First-principles data

Crystal	Space group	System	Functional	Remark	Result
scandium aluminum nitride ScAl7N8	#8	palladium-on-aluminum substitution (PdAl), atomically ordered alloy, substitution at the 2a Wyckoff site, 4 neighbouring N atoms, average site–N distance 1.91 Å	G0W0 from r2SCAN + r2SCAN relaxation energies	less sure for a partly filled d or f shell; an unsure finite-size correction; the host's gap may be too narrow; not converged with the cell's size; not checked against measurements	triple acceptor level (−2/−3) above Ev 4.54 eV
gallium phosphide GaP	-	phosphorus vacancy (VP), spin state with total moment 0 μB for defect charge -1 and 1 μB for defect charge -2	HSE06	one charge is never the lowest (negative U)	double acceptor level (−1/−2) above Ev 2.10 eV; double acceptor level (−1/−2) below Ec 0.15 eV
alpha-Al2O3	#167	carbon-on-aluminum substitution neighboring a gallium-on-aluminum substitution (CAl–GaAl), charge-state-specific ground-state geometry	r2SCAN	one charge would lose its carrier to a band; not checked against measurements	triple donor level (+3/+2) above Ev -0.35 eV; pressure coefficient of the (+3/+2) transition level relative to the valence band maximum -14 meV/GPa; pressure coefficient of EC − ε(+3/+2) 63 meV/GPa
monoclinic ZrO2	#14	nitrogen-on-oxygen substitution (NO), on O bonded to 3 Zr at 2.09 Å on average, magnetization 1 μB per cell at charge 0 and 0 μB per cell at charge -1, not the lowest-energy form at charge -1	HSE06	one charge is never the lowest (negative U)	acceptor level (0/−1) above Ev 2.05 eV; acceptor level (0/−1) below Ec 3.24 eV